Computed values

Within r2SCAN, CsCaAlF6 (space group Imma, #74) (remark: has imaginary modes; without LO-TO splitting) is found to have an ω_max(Γ) of 630 1/cm. Within r2SCAN + SOC, holes in half-Heusler TiPtSn (space group F-43m) (remark: The undoped crystal's own electrons and holes change the coefficient by 10 μV/K or more up to 10¹⁸ per cm³ at 600 K and up to 10¹⁹ at 900 K, and the second set's often at heavier doping and lower temperature too. Those values hang on the gap, and on giving electrons and holes the same relaxation time) is found to have an absolute Seebeck coefficient S(T = 900 K) at doping level N = 1e+18 cm⁻³ of 139 μV/K, an absolute Seebeck coefficient S(T = 900 K) at doping level N = 1e+19 cm⁻³ of 479 μV/K, an absolute Seebeck coefficient S(T = 900 K) at doping level N = 1e+20 cm⁻³ of 364 μV/K and an absolute Seebeck coefficient S(T = 900 K) at doping level N = 1e+21 cm⁻³ of 183 μV/K. MgWO4 (magnesium tungstate) (space group P2/c, #13) (absolute temperature 600 K) was studied in r2SCAN, where its κ_ph equals 3.3 W m⁻¹ K⁻¹, its κ_lat without phonon-isotope scattering equals 3.3 W m⁻¹ K⁻¹, its lattice thermal conductivity including grain-boundary scattering (100 nm grains) equals 2.8 W m⁻¹ K⁻¹, its lattice thermal diffusivity α_L equals 1.1 mm²/s, its volumetric heat capacity at constant volume equals 3.08 MJ/(m³ K) and its heat-capacity-weighted mean anharmonic linewidth relative to frequency (%) equals 4.5. Within HSE06 + SOC, electrons in PbSe2 (space group I4/mcm) is found to have an absolute Seebeck coefficient S(T = 300 K) at doping level N = 1e+18 cm⁻³ of -47 μV/K, an absolute Seebeck coefficient S(T = 300 K) at doping level N = 1e+19 cm⁻³ of -70 μV/K and an absolute Seebeck coefficient S(T = 300 K) at doping level N = 1e+20 cm⁻³ of -45 μV/K.